Calculated properties

monoclinic HfO2, rhenium substitutional on hafnium (ReHf), net spin 0 μB at charge -3 and 1 μB at charge -4, in a metastable form at charge -3 by DD-r2SCAN (remark: one charge is never the lowest (negative U); a lower electronic state was found) -> ΔQ (-3/-4) 2.57 amu^½ Å, largest atomic displacement between the -3 and -4 charge states 0.17 Å
Si, substitutional scandium (ScSi), net spin 1 μB at charge 0 and 0 μB at charge -1 by r2SCAN -> ΔQ (0/-1) 3.39 amu^½ Å, largest atomic displacement between the 0 and -1 charge states 0.40 Å
β-Si3N4, platinum substitutional on silicon (PtSi), net spin 0 μB at charge -2 and 1 μB at charge -3 by r2SCAN (remark: the spin is unsure) -> ΔQ (-2/-3) 4.72 amu^½ Å, largest atomic displacement between the -2 and -3 charge states 0.61 Å
α-quartz SiO2 [P3221], N on O's site, net spin 2 μB at charge +1 and 1 μB at charge 0 by HSE06 -> ΔQ (+1/0) 2.27 amu^½ Å, largest atomic displacement between the +1 and 0 charge states 0.30 Å